DFT results

r2SCAN meta-GGA predicts that Ti2AuAl (P4/mmm) has a ρλ product along the least favorable axis of 17.4 ×10⁻¹⁶ Ω m² and a current spin polarization of -7 %.
r2SCAN meta-GGA predicts that TaNiIr (Cmcm) has a ρλ product along the least favorable axis of 26.6 ×10⁻¹⁶ Ω m².
r2SCAN meta-GGA predicts that orthorhombic Sc3RhInAl2Ge2 (Amm2) has a ρλ product along the least favorable axis of 32.2 ×10⁻¹⁶ Ω m².
r2SCAN meta-GGA gives CoPtGe (P21/m) a ρλ product along the least favorable axis of 18.0 ×10⁻¹⁶ Ω m² and a current spin polarization of 63 %.
r2SCAN meta-GGA gives TaNb5C6 (C2/m) a ρλ product along the least favorable axis of 9.15 ×10⁻¹⁶ Ω m².
r2SCAN meta-GGA gives ZrCr2Al4 (I4/mmm) a ρλ product along the least favorable axis of 153 ×10⁻¹⁶ Ω m².
r2SCAN meta-GGA predicts that tetragonal Ti3Fe2 (P4/mmm) has a ρλ product along the least favorable axis of 33.5 ×10⁻¹⁶ Ω m².
r²SCAN+rVV10 predicts that orthorhombic Hg2SnI2 (Cmmm) has a ρλ product along the least favorable axis of 620 ×10⁻¹⁶ Ω m².
r2SCAN meta-GGA gives orthorhombic MgIrGa (I212121) a ρλ product along the least favorable axis of 34.3 ×10⁻¹⁶ Ω m².
r2SCAN meta-GGA gives hexagonal LaNi3PtB (P6/mmm) a ρλ product along the least favorable axis of 37.2 ×10⁻¹⁶ Ω m².
r²SCAN+rVV10 predicts that rhombohedral BaHf4S8 (R-3m) has a ρλ product along the least favorable axis of 373 ×10⁻¹⁶ Ω m².
r2SCAN meta-GGA predicts that tetragonal Sr2Cu3ZnGa4 (P-4m2) has a ρλ product along the least favorable axis of 21.2 ×10⁻¹⁶ Ω m².
r2SCAN meta-GGA predicts that hexagonal Ti5Sb3N (P63/mcm) has a ρλ product along the least favorable axis of 39.9 ×10⁻¹⁶ Ω m² and a current spin polarization of -4 %.
r2SCAN meta-GGA gives rhombohedral Ti4MoC4N (R-3m) a ρλ product along the least favorable axis of 16.1 ×10⁻¹⁶ Ω m².
r2SCAN meta-GGA gives hexagonal Mo2Pd6Ag (P-6m2) a ρλ product along the least favorable axis of 27.3 ×10⁻¹⁶ Ω m².
r2SCAN meta-GGA gives Zr5Ru4Pd (P4/mmm) a ρλ product along the least favorable axis of 15.3 ×10⁻¹⁶ Ω m².